According to rev-vdW-DF2, the reaction Ru(hfac)2(CO)2* + O* → Ru(CF3C(O)CC(CF3)O)(hfac)(CO)2* + OH* on Ru(0001) (hfac: hexafluoroacetylacetonate) (remark: this method puts whole depositions too far uphill) has a reaction energy with each species adsorbed separately of -0.27 eV.
According to RPBE//r2SCAN+rVV10, the etch step (*O)2HfF2 + H2O(g) → (*O)HfF2(OH) + *OH (H2O breaking the Hf-O back bond; once the site has reacted with 1 HF; Hf in place of the reacting Si atom; the site also has a dative bond to *OH) on hydroxylated (101) face of α-cristobalite (SiO$_2$) bearing 4.9 Q³ silanols per nm² (in-plane cell area of 1.63 nm²) (remark: not checked against measurements; other bonds change too) has a relative energy of the product at the best site found (separated reactants as zero) of 0.02 eV.
According to r2SCAN+rVV10//rev-vdW-DF2, cyclo[CH(O)CHCH$_2$CHCHCH]* + O* → cyclo[CCH(O)CHCH$_2$CHCH]* + OH* on Ir(211) (remark: not checked against measurements) has a reaction energy with each species adsorbed separately of 0.20 eV.
According to optB88-vdW//rev-vdW-DF2, the CH$_3$C(N)NC(CH$_2$)CH$_2$O + O → CH$_3$C(N)NC(CH$_2$)CHO + OH reaction with all species adsorbed on Cu(111) (remark: not checked against measurements) has a reaction energy with each species adsorbed separately of -0.10 eV.
According to r2SCAN+rVV10//rev-vdW-DF2, the surface reaction TiNF(ads) → TiN(ads) + F(ads) on TiN(100) with mixed N/Ti termination (remark: this method puts whole depositions too far uphill) has a reaction energy with each species adsorbed separately of 1.05 eV.
At the optB88-vdW//rev-vdW-DF2 level, the reaction of adsorbed H$_2$ with adsorbed F to give adsorbed HF and adsorbed H on Si-terminated PtSi(011) (lattice constants b < a < c) (remark: not checked against measurements) shows a reaction energy with each species adsorbed separately of 1.04 eV.
According to r2SCAN+rVV10//rev-vdW-DF2, the reaction SiCl3I* → SiCl2I* + Cl* on Ru/Si-terminated CsCl-type RuSi(110) (remark: not checked against measurements) has a reaction energy with each species adsorbed separately of -1.15 eV.
According to RPBE//rev-vdW-DF2, the elementary step SiI$_3$N(CH$_3$)$_2$* + * → N(CH$_3$)$_2$* + SiI$_3$* on Si-terminated Mo$_3$Si(110) (remark: not checked against measurements; an adsorbate has partly split) has a reaction energy with each species adsorbed separately of -1.32 eV.
At the RPBE//rev-vdW-DF2 level, CHCHCHCCH(ads) → CHCHCCH(ads) + CH(ads) on NiSi(010) (Ni–Si termination, axis order b < a < c) (remark: not checked against measurements) shows a reaction energy with each species adsorbed separately of -0.22 eV.
According to r2SCAN+rVV10//rev-vdW-DF2, the reaction Si2H6* + Cl* → SiH3SiH2* + HCl* on Si-terminated NbSi2(10-12) (remark: not checked against measurements) has a reaction energy with each species adsorbed separately of 0.66 eV.
According to RPBE//rev-vdW-DF2, the CH$_2$C(CH)O + O → CH$_2$C(C)O + OH reaction with all species adsorbed on Rh(111) (remark: not checked against measurements) has a reaction energy with each species adsorbed separately of 0.26 eV.
At the r2SCAN+rVV10 level, the reaction O-H* + Ru(EtCp)2 → O-Ru(EtCp)* + EtCpH (Ru(EtCp)2 = bis(ethylcyclopentadienyl)ruthenium) at a full inhibitor layer of butylphosphonic acid (bound by BuPO3H2 + OH* → PC4H10O3* + H2O; 1.4 per nm²), less one molecule per cell, on native oxide of tungsten, modeled as amorphous WO$_3$ with 4.1 OH per nm² (supercell area of 1.46 nm²) (remark: not checked against measurements; one patch of a glass that a learned potential made) shows a ΔE$_r$ for forming the adsorbed products from the non-interacting reactants of -0.39 eV.
At the rev-vdW-DF2 level, the reaction BH3* + F* → BH2* + HF* on Mo(321) (remark: not checked against measurements) shows a reaction energy with each species adsorbed separately of 1.49 eV.
At the rev-vdW-DF2 level, surface decomposition of SiHCl$_2$* to SiCl$_2$* + H* on the Si termination of TiSi$_2$(111) in the C54 phase (remark: not checked against measurements) shows a reaction energy with each species adsorbed separately of -0.12 eV.
At the r2SCAN on r2SCAN+rVV10 geometries level, the reaction Si-C + NH3 → Si-NH2 + H-C of one molecule with one Si-C bond in silicon oxycarbide (amorphous, 9 at% C, 0 at% H, model formula Si$_{42}$C$_{10}$O$_{64}$) (averaged over 3 representative bonds) (remark: the same calculation in r2SCAN+rVV10 missed its lab check on reaction energies; the glass is a bond-switching model) shows a product-state energy with the free molecule plus empty glass as the zero of energy (negative = more stable) of 1.20 eV.
At the r2SCAN on r2SCAN+rVV10 geometries level, the reaction Si-N + H2 → Si-H + H-N of one molecule with one Si-N bond in amorphous SiBCN with 8% H (modelled as Si28B24N54C8H10) (at one 1.9 Å bond picked for a low product, with the attacked Si bonded to 3 N and 1 C, and the leaving N to 1 B and 2 Si at angles of 103° and 154° to the bond) (remark: the same calculation in r2SCAN+rVV10 missed its lab check on reaction energies; the glass is a bond-switching model; other bonds change too; this glass's gap and easiest reactions may be those of defects) shows a product-state energy with the free molecule plus empty glass as the zero of energy (negative = more stable) of -1.70 eV.